Computed values

Compound & Symmetry & System & Functional & Result \\
\hline
Ca2Au2InAl3 & Cm & (001) surface, ending in In over Al and, on the other side, ending in Ca over Au & DFT (r2SCAN) & mean surface energy γ 1.09 J m-2; mean direction-averaged surface stress (tensile positive) 0.6 N/m \\
AlCr$_5$Se$_8$ & F$\bar{4}$3m, cubic & (100) slab, terminated by half a plane of Cr, with 2 Se beneath & DFT (r2SCAN) & mean surface energy γ 0.54 J m-2; mean direction-averaged surface stress (tensile positive) 1.1 N/m \\
Cd$_2$Ge$_2$AsP$_3$ & C2, monoclinic & (11$\bar{1}$) slab, P-terminated, with Ge beneath and, on the other side, P-terminated, with CdGe beneath & DFT (r2SCAN) & mean surface energy γ 0.68 J m-2; mean direction-averaged surface stress (tensile positive) 0.8 N/m \\
Nd$_2$CdGe$_2$ & P4/mbm, tetragonal & (110) slab, Nd-terminated, with 2 Cd beneath and, on the other side, Ge-terminated, with Nd$_2$Ge$_2$ beneath & DFT (r2SCAN) & mean surface energy γ 1.13 J m-2; mean direction-averaged surface stress (tensile positive) 1.1 N/m \\
Ti$_3$NiAl$_2$N & Fd$\bar{3}$m, cubic & (110) slab, Ti$_2$NiAl$_2$N-terminated, with Al beneath and, on the other side, Al-terminated, with 2 Ti beneath & DFT (r2SCAN) & mean surface energy γ 2.42 J m-2; mean direction-averaged surface stress (tensile positive) 1.7 N/m \\
YRhGe & Pnma, orthorhombic & (100) slab, terminated by 2 Y, with Rh beneath and, on the other side, Rh-terminated, with Ge beneath & DFT (r2SCAN) & mean surface energy γ 1.63 J m-2; mean direction-averaged surface stress (tensile positive) 1.9 N/m \\
hexagonal FeGe & P6/mmm & (10-10) surface, ending in FeGe over Ge and, on the other side, ending in Ge over 2 Fe & DFT (r2SCAN) & mean surface energy γ 1.30 J m-2; mean direction-averaged surface stress (tensile positive) 0.8 N/m \\
ErMn$_2$O$_5$ & Pbam, orthorhombic & (010) slab, Mn-terminated, with O beneath and, on the other side, Er-terminated, with 2 O beneath & r²SCAN+U & mean surface energy γ 1.75 J m-2; unoccupied surface-state position below the conduction band edge 0.92 eV; mean direction-averaged surface stress (tensile positive) 0.6 N/m \\